Within r2SCAN meta-GGA, CrRh6Al5 (Immm) is found to have a mean Bader charge on chromium atoms of 0.93 e, a mean Bader charge on rhodium atoms of -1.86 e and a mean Bader charge on aluminum atoms of 2.05 e. Within r2SCAN+rVV10, Ra5Se4S (Immm) is found to have a mean Bader charge on radium atoms of 1.48 e, a mean Bader charge on selenium atoms of -1.47 e and a mean Bader charge on sulfur atoms of -1.50 e. Within r2SCAN meta-GGA, Na2Rh2SnO6 (C2/m) is found to have a mean Bader charge on sodium atoms of 0.88 e, a mean Bader charge on rhodium atoms of 1.30 e, a mean Bader charge on tin atoms of 2.44 e and a mean Bader charge on oxygen atoms of -1.14 e. Ba2CaRhO6 (Fm-3m) was studied in r2SCAN meta-GGA, where its mean Bader charge on barium atoms equals 1.60 e, its mean Bader charge on calcium atoms equals 1.56 e, its mean Bader charge on rhodium atoms equals 2.02 e and its mean Bader charge on oxygen atoms equals -1.13 e. Within r2SCAN meta-GGA, Sr4Al5Ge6 (Cmc2_1) is found to have a mean Bader charge on strontium atoms of 1.35 e, a mean Bader charge on aluminum atoms of 1.27 e and a mean Bader charge on germanium atoms of -1.96 e. In8GaBi2 (Immm) was studied in r2SCAN meta-GGA, where its mean Bader charge on indium atoms equals 0.10 e, its mean Bader charge on gallium atoms equals -0.14 e and its mean Bader charge on bismuth atoms equals -0.34 e. Within r2SCAN+rVV10, NaU2O2Br6 (Immm) is found to have a mean Bader charge on sodium atoms of 0.91 e, a mean Bader charge on uranium atoms of 2.49 e, a mean Bader charge on oxygen atoms of -1.12 e and a mean Bader charge on bromine atoms of -0.61 e. Sr2AgBi (P4/mmm) was studied in r2SCAN+rVV10, where its mean Bader charge on strontium atoms equals 1.33 e, its mean Bader charge on silver atoms equals -1.06 e and its mean Bader charge on bismuth atoms equals -1.61 e. Within r2SCAN meta-GGA, Bi2V3S6 (P6_3/mcm) is found to have a mean Bader charge on bismuth atoms of 0.52 e, a mean Bader charge on vanadium atoms of 1.47 e and a mean Bader charge on sulfur atoms of -0.91 e. MgRhPtGa (F-43m) was studied in r2SCAN meta-GGA, where its mean Bader charge on magnesium atoms equals 1.63 e, its mean Bader charge on rhodium atoms equals -0.83 e, its mean Bader charge on platinum atoms equals -1.42 e and its mean Bader charge on gallium atoms equals 0.63 e. KFe3(SeO4)2(OH)6 (R-3m) was studied in r2SCAN+U, where its mean Bader charge on potassium atoms equals 0.89 e, its mean Bader charge on iron atoms equals 2.01 e, its mean Bader charge on hydrogen atoms equals 0.62 e, its mean Bader charge on selenium atoms equals 2.98 e and its mean Bader charge on oxygen atoms equals -1.19 e. Within r2SCAN+rVV10, C15H17NO (P2_1) is found to have a mean Bader charge on carbon atoms of 0.12 e, a mean Bader charge on hydrogen atoms of 0.04 e, a mean Bader charge on oxygen atoms of -1.25 e and a mean Bader charge on nitrogen atoms of -1.22 e. Within r2SCAN+rVV10, CaSn5Te6 (C2/m) is found to have a mean Bader charge on calcium atoms of 1.44 e, a mean Bader charge on tin atoms of 0.71 e and a mean Bader charge on tellurium atoms of -0.84 e. RhIr5B4 (C2/m) was studied in r2SCAN meta-GGA, where its mean Bader charge on rhodium atoms equals 0.04 e, its mean Bader charge on iridium atoms equals -0.25 e and its mean Bader charge on boron atoms equals 0.30 e. Li3Cr3SiO8 (R-3m) was studied in r2SCAN+U, where its mean Bader charge on lithium atoms equals 0.91 e, its mean Bader charge on chromium atoms equals 1.82 e, its mean Bader charge on silicon atoms equals 3.30 e and its mean Bader charge on oxygen atoms equals -1.44 e. Ti4MnIn3 (P4/mmm) was studied in r2SCAN meta-GGA, where its mean Bader charge on titanium atoms equals 0.95 e, its mean Bader charge on manganese atoms equals -1.30 e and its mean Bader charge on indium atoms equals -0.83 e. Gd3Au4Al2 (C2/m) was studied in r2SCAN meta-GGA, where its mean Bader charge on gadolinium atoms equals 1.63 e, its mean Bader charge on gold atoms equals -1.91 e and its mean Bader charge on aluminum atoms equals 1.38 e. Sr2Pt3AuAs4 (P-4m2) was studied in r2SCAN meta-GGA, where its mean Bader charge on strontium atoms equals 1.45 e, its mean Bader charge on platinum atoms equals -0.72 e, its mean Bader charge on gold atoms equals -0.39 e and its mean Bader charge on arsenic atoms equals -0.09 e. NbCrSi (P-62m) was studied in r2SCAN meta-GGA, where its mean Bader charge on niobium atoms equals 0.94 e, its mean Bader charge on chromium atoms equals 0.40 e and its mean Bader charge on silicon atoms equals -1.34 e. Y5GeSe5 (C2/m) was studied in r2SCAN+rVV10, where its mean Bader charge on yttrium atoms equals 1.83 e, its mean Bader charge on germanium atoms equals -2.12 e and its mean Bader charge on selenium atoms equals -1.41 e. CaPtIn (Pnma) was studied in r2SCAN meta-GGA, where its mean Bader charge on calcium atoms equals 1.40 e, its mean Bader charge on platinum atoms equals -1.66 e and its mean Bader charge on indium atoms equals 0.26 e. Within r2SCAN+rVV10, Sn3Se (Pmm2) is found to have a mean Bader charge on tin atoms of 0.30 e and a mean Bader charge on selenium atoms of -0.89 e. Within r2SCAN meta-GGA, Y4GeAs2Se (P2/m) is found to have a mean Bader charge on yttrium atoms of 1.79 e, a mean Bader charge on germanium atoms of -1.98 e, a mean Bader charge on arsenic atoms of -1.85 e and a mean Bader charge on selenium atoms of -1.48 e. IrCuZn2 (P4/mmm) was studied in r2SCAN meta-GGA, where its mean Bader charge on iridium atoms equals -0.87 e, its mean Bader charge on copper atoms equals 0.05 e and its mean Bader charge on zinc atoms equals 0.41 e.